antiperovskite Sc3InN (#221); r²SCAN; bulk modulus B: 113 GPa
W4BeB4 (1 3 1) (#63); r²SCAN; surface energy γ: 2.45 J/m^2
Y5Zr16N24 (P-3m1); r²SCAN; calculated density: 6.08 g/cc; formation energy ΔE_cp relative to the most competing phases: 93 meV atom⁻¹; cohesive energy: 6.87 eV per atom; total DOS at the Fermi energy: 0.23 per eV per atom
Sc6HfNb5O24 (#2); r²SCAN; formation energy: -3.34 eV per atom